CdHgZnTe3 in Imm2 / PBE / a-axis lattice constant 4.578 Å / lattice parameter b 4.584 Å / unit cell dimension c 19.50 Å
GeBi2Te4 in R3m, two-dimensional crystal, layer count 1 / PBE (remark: doubtful: it includes the strain energy of another functional's geometry) / ΔHf -0.17 eV/atom
In2GaAs2Sb in Imm2, (100) slab, d_slab = 4.3 Å / PBEsol / specific surface energy 0.46 J m-2
MnFe2Co in P4mm / r2SCAN / theoretical energy gap 0.00 eV